First-principles data

Ni_2 cluster on TiN(111) with F at 100% of the next-layer N sites, unreacted with the surface; r²SCAN+rVV10 (remark: this method missed its lab check; rests on an intact structure that is metastable against reacting with the surface; the flat form may be barely stable, or a saddle; an idealized termination); energy of the non-flat (heaped or upright) geometry referenced to the flat-lying geometry -0.08 eV
cluster of 4 Ta atoms on a MoTe2 monolayer, unreacted with the surface; HSE06+D3(BJ)//r²SCAN+rVV10 (remark: the same calculation in r2SCAN+rVV10 missed its lab check; the flat form isn't level); energy of the non-flat (heaped or upright) geometry referenced to the flat-lying geometry -1.32 eV
Zn_6 on Mo(110)-(2×1)-O (0.5 ML, threefold hollow sites), unreacted with the surface; RPBE (remark: the same calculation in r2SCAN+rVV10 missed its lab check; a larger cell may hold a lower, longer shape; the flat form isn't level); energy of the non-flat (heaped or upright) geometry referenced to the flat-lying geometry 0.11 eV
4-atom Bi nanocluster on β-Si3N4(10-10) whose surface holds 4.5 NH2 and 4.5 NH per nm², unreacted with the surface; HSE06+D3(BJ)//r²SCAN+rVV10 (remark: the same calculation in r2SCAN+rVV10 missed its lab check); energy of the non-flat (heaped or upright) geometry referenced to the flat-lying geometry -1.13 eV
a 6-atom W cluster on bare rutile TiO2(110), unreacted with the surface; HSE06+D3(BJ)//r²SCAN+rVV10 (remark: the same calculation in r2SCAN+rVV10 missed its lab check; the program warned about an electronic state; depends on the slab's thickness; the flat form isn't level); energy of the non-flat (heaped or upright) geometry referenced to the flat-lying geometry -2.00 eV
Fe_2 on OH-covered monoclinic HfO2(-111) (terminal OH: 2.3 nm⁻², bridging OH: 2.3 nm⁻²), unreacted with the surface; r²SCAN+rVV10 (remark: this method missed its lab check; may include a change of the surface itself); energy of the non-flat (heaped or upright) geometry referenced to the flat-lying geometry 1.05 eV